DFT results

- rhombohedral CrFeCo4Al2 (#166), Cd dopant on an Al site (Cd_Al), 25% Cd doping: PBEsol lattice parameter along the a axis 4.008 Å, c 19.85 Å, average bond length at the dopant site (8 nearest neighbors) 2.551 Å, relative change in volume per atom 3.046 %
- rhombohedral HgZn4STe4 (#160), (11-20) surface, slab thickness = 8.5 Å: HISS+SOC theoretical energy gap 2.4 eV
- SrCo2GeN (Cmcm), (100) surface, 3.9 Å film: HSE06 work function φ 3.3 eV
- tetragonal IrNiSi (#129): PET-OMat-S (machine-learned potential) elastic stiffness coefficient c44 86.69 GPa, ν_VRH 0.348, speed of sound (longitudinal, polycrystalline) 5.093 km/s, transverse elastic wave velocity in the polycrystal 2.456 km/s, Debye temperature derived from elastic moduli 353.3 K
- tetragonal TiPt2Cu (#123): TM (remark: doubtful: it includes the strain energy of another functional's geometry) E_form -0.7 eV/atom
- rhombohedral BaGe7P12 (#148), As dopant on a P site (As_P) (site 1 of 2), 1 out of 24: MS0 (remark: doubtful: it includes the strain energy of another functional's geometry) ΔE_sub 0.1 eV
- tetragonal ScFe4As2 (#136), (100) surface, slab thickness = 6.9 Å: PET-OMat-S (machine-learned potential) E_surf 1.5 J m⁻²
- Fe2PdCo6 (C2/m): r²SCAN mean density of states in a window of roughly ±0.4 eV centred on E_F 0.773 states/eV per atom, spin polarization P close to the Fermi level -67.19 %, max. atomic spin moment m_s 3.007 μ_B
- trigonal ZrAgAl (#157), neutral Ag self-interstitial (Ag_i), supercell of 27 atoms: r²SCAN mean density of states in a window of roughly ±0.4 eV centred on E_F 0.536 states/eV per atom
- orthorhombic V6AlFeN2 (#38): r²SCAN theoretical energy gap 0.0 eV
- B19 TiPt, Zr dopant on a Ti site (Zr_Ti), 6.25% Zr doping: r²SCAN lattice parameter along the a axis 4.627 Å, unit-cell edge length b 2.771 Å, c 4.877 Å, average bond length at the dopant site (12 nearest neighbors) 2.873 Å, relative change in volume per atom 1.165 %
- tetragonal tungstia (#129), Te dopant on a W site (Te_W), 1 out of 8: DD-r2SCANH theoretical widest DOS gap near the Fermi level E_F 2.319 eV, theoretical E_LUMO − E_HOMO 2.319 eV [experiment: undoped WO3 (P21/c): band gap 2.8 eV (approximate)]
- trigonal BaIrGaO6 (#149), (11-20) surface, slab thickness = 5.2 Å: HSE06 E_vac − E_VBM 6.8 eV
- B2 TiRu (Pm-3m), Sn substituting for Ti, 1 in 16: r2SCAN+rVV10 mean density of states in a window of roughly ±0.4 eV centred on E_F 0.215 states/eV per atom
- Sc3P (Pnma), Mg substituting for Sc (3-fold site), 1 in 24: r2SCAN+D3(BJ)-ATM mean density of states in a window of roughly ±0.4 eV centred on E_F 0.889 states/eV per atom
- trigonal TiSnTaSe6 (#156), I dopant on a Se site (I_Se) (site 6 of 6), 1 out of 24: LDA mean density of states in a window of roughly ±0.4 eV centred on E_F 0.390 states/eV per atom
- cubic TiNbCo6 (#225), Zr dopant on a Ti site (Zr_Ti), 1 out of 4: r2SCAN-L mean density of states in a window of roughly ±0.4 eV centred on E_F 1.128 states/eV per atom
- V7Ge (Pm-3), Sn substituting for Ge, 1 in 4: MS-PBEl (remark: doubtful: it includes the strain energy of another functional's geometry) ΔE_sub 1.1 eV
- monoclinic titanium(II) bromide (#12), neutral Br vacancy (V_Br) (site 2 of 2), supercell of 36 atoms: GAM net magnetic moment of the simulation cell (spin only) 1 μ_B, max. atomic spin moment m_s 0.890 μ_B
- tetragonal LaHfRh2 (#123), (110) surface, slab thickness = 9.2 Å: r²SCAN average nearest-neighbor distance 2.761 Å, height difference between the highest and lowest nuclei in the film 8.007 Å, closest atom–atom distance 2.648 Å
- Mn5Si3-type Zr5Si3, Ba dopant on a Zr site (Ba_Zr) (8-fold site), 1 out of 20: r²SCAN mean density of states in a window of roughly ±0.4 eV centred on E_F 0.561 states/eV per atom
- MgLaNO (Pca21), (100) surface, 14.2 Å film: HSE06 E_vac − E_VBM 3.9 eV
- Sn2Ge2STe3 (Pm), neutral Ge-on-Sn antisite (2-fold site), 32-atom cell, from the pure elements: HSE06 (remark: doubtful: it includes the strain energy of another functional's geometry) E_form 0.6 eV
- rhombohedral ScBi2InO6 (#146), Pb dopant on a Bi site (Pb_Bi) (site 2 of 2), 1 out of 8: r2SCAN+rVV10 net magnetic moment of the simulation cell (spin only) 1 μ_B, max. atomic spin moment m_s 0.175 μ_B